{"compound": "BiLi3S3", "space_group": "P4/nmm", "method": "r2SCAN+rVV10", "volume [Å³ per atom]": 19.5}
{"compound": "TiGa2ZnN4", "space_group": "P-42m", "system": "temperature: 300", "method": "Boltzmann equation in r2SCAN", "mean lattice thermal conductivity at 300 K by the Boltzmann equation in r2SCAN [W/(m K)]": 61.56, "lattice thermal conductivity in r2SCAN at 300 K in the worst direction [W/(m K)]": 60.00, "ratio of the best direction's lattice thermal conductivity to the worst's at 300 K by the Boltzmann equation in r2SCAN": 1.08, "mean width of the phonons, as a share of their frequency, at 300 K by the Boltzmann equation in r2SCAN [%]": 0.4, "share of the lattice thermal conductivity that is tunnelling between modes at 300 K by the Boltzmann equation in r2SCAN [%]": 0.0}
{"compound": "CsAuI2Br", "space_group": "I4/mmm", "method": "HSE06", "calculated least direct gap [eV]": 0.79}
{"compound": "ZnPb2F6", "space_group": "I4/mmm", "method": "r²SCAN", "magnetic moment [μB per atom]": 0.00}
{"compound": "PbPtLu", "space_group": "F-43m", "method": "r2SCAN with spin-orbit coupling", "mean spin splitting at the Fermi level in r2SCAN [meV]": 112}
{"compound": "Cs6O2Te", "space_group": "P-31m", "method": "the Bethe-Salpeter equation (on r2SCAN's bands)", "binding energy of the lowest singlet exciton by the Bethe-Salpeter equation [eV]": 0.385, "height of the first bright exciton above the lowest singlet [meV]": 333, "height of the lowest singlet exciton above the lowest triplet [meV]": 7.6}
{"compound": "Bi4PdSrNa2", "space_group": "P4/nmm", "method": "the learned potential PET-MAD, at its own relaxed structure and not DFT's", "volume in a learned potential, at its own relaxed structure [Å³ per atom]": 28.53, "formation energy in a learned potential, at its own relaxed structures [eV per atom]": -0.521, "energy above rivals in a learned potential, at its own relaxed structures [meV per atom]": 16}
{"compound": "double perovskite NaCs2SbCl6", "method": "HSE06", "magnetic moment [μB per atom]": 0.00}